Calculated properties

## monoclinic Cu3Ga3Te4Se2 in C2, No. 5, Cu vacancy (V_Cu), Wyck. 4c, x/a = 0.04, y/b = 0, z/c = 0.29
r2SCAN+rVV10 with HSE06 band edges results
trap level E_t − E_v (-/0): 0.03 eV
trap depth E_c − E_t (-/0): 1.28 eV

## bixbyite In2O3 in Ia-3, Ga on In's site
PBE0 results
trap level E_t − E_v (0/+): 0.62 eV

## rhombohedral Ba3(AsO4)2 in R-3m, No. 166, interstitial As (As_i)
r2SCAN with HSE06 band edges results
trap level E_t − E_v (+/3+): 2.48 eV
trap depth E_c − E_t (+/3+): 3.81 eV
trap level E_t − E_v (-/+): 3.54 eV
trap depth E_c − E_t (-/+): 2.74 eV
trap level E_t − E_v (3-/-): 4.83 eV
trap depth E_c − E_t (3-/-): 1.45 eV

## monoclinic CuCdAlTe3 in Cm, No. 8, Mg-on-Cu substitution (Mg_Cu)
DFT-HSE06 results
trap level E_t − E_v (0/+): 1.49 eV
trap depth E_c − E_t (0/+): 0.02 eV

## α-Bi2O3 in P21/c, Pb on Bi's site, site 4e at 0.02 0.18 0.36
DFT-HSE06 results
trap level E_t − E_v (-/+): 0.92 eV
trap depth E_c − E_t (-/+): 2.45 eV

## Lu6Ge4O17 in P2/c, interstitial H
DFT-HSE06 results
trap level E_t − E_v (-/+): 3.85 eV
trap depth E_c − E_t (-/+): 1.52 eV

## α-Zn2V2O7, Li-on-Zn substitution (Li_Zn)
DD-RSH-CAM results
trap level E_t − E_v (0/+): 1.71 eV
trap depth E_c − E_t (0/+): 4.10 eV
trap level E_t − E_v (-/0): 1.85 eV
trap depth E_c − E_t (-/0): 3.96 eV

## delafossite CuInO2 in R-3m, No. 166, In-on-Cu antisite defect (In_Cu)
DD-RSH-CAM results
remark: further charges may be stable
trap level E_t − E_v (+/2+): 0.27 eV
trap depth E_c − E_t (+/2+): 2.22 eV
trap level E_t − E_v (0/+): 2.05 eV
trap depth E_c − E_t (0/+): 0.45 eV

## monoclinic CsKZrS3 in C2/c, No. 15, N-on-S substitution (N_S), 8f lattice site located at 0.22, 0.04, 0.5
DD-RSH-CAM results
remark: further charges may be stable
trap level E_t − E_v (+/3+): 0.95 eV
trap depth E_c − E_t (+/3+): 3.07 eV
trap level E_t − E_v (-/+): 1.72 eV
trap depth E_c − E_t (-/+): 2.30 eV

## orthorhombic SrCaSi in Pnma, No. 62, B-on-Si substitution (B_Si)
DFT-HSE06 results
remark: further charges may be stable
trap level E_t − E_v (0/2+): 0.28 eV
trap depth E_c − E_t (0/2+): 0.57 eV
trap level E_t − E_v (-/0): 0.63 eV
trap depth E_c − E_t (-/0): 0.23 eV

## Ca2SiS4 in Pnma, interstitial S
DFT-HSE06 results
remark: further charges may be stable
trap level E_t − E_v (0/2+): 0.74 eV
trap depth E_c − E_t (0/2+): 3.51 eV
trap level E_t − E_v (2-/0): 2.67 eV
trap depth E_c − E_t (2-/0): 1.58 eV

## K2CdO2 in Pbcn, N on O's site
DFT-HSE06 results
trap level E_t − E_v (0/+): 0.76 eV
trap depth E_c − E_t (0/+): 1.97 eV
trap level E_t − E_v (-/0): 2.37 eV
trap depth E_c − E_t (-/0): 0.35 eV

## hexagonal MoO3 in P6_3/m, No. 176, F-on-O substitution (F_O), 6h position, fractional coordinates 0.01, 0.28, 0.25
r2SCAN with HSE06 band edges results
remark: further charges may be stable
trap level E_t − E_v (0/+): 2.48 eV
trap depth E_c − E_t (0/+): 1.84 eV

## tetragonal SiSe2 in I4/mcm, No. 140, Si-on-Se antisite defect (Si_Se)
r2SCAN+rVV10 with HSE06 band edges results
remark: further charges may be stable
trap level E_t − E_v (-/0): 1.58 eV
trap depth E_c − E_t (-/0): 0.92 eV

## monoclinic K3Al2As3 in P2_1/m, No. 11, As-on-Al antisite defect (As_Al)
DFT-HSE06 results
trap level E_t − E_v (+/2+): 0.29 eV
trap depth E_c − E_t (+/2+): 1.80 eV
trap level E_t − E_v (0/+): 0.54 eV
trap depth E_c − E_t (0/+): 1.55 eV
trap level E_t − E_v (2-/0): 1.31 eV
trap depth E_c − E_t (2-/0): 0.78 eV

## trigonal Ba3P6O6N8 in P-3, No. 147, O-on-N antisite defect (O_N), Wyckoff site 6g, x = 0.02, y = 0.33, z = 0.4
r2SCAN with HSE06 band edges results
trap level E_t − E_v (-/+): 3.41 eV
trap depth E_c − E_t (-/+): 2.62 eV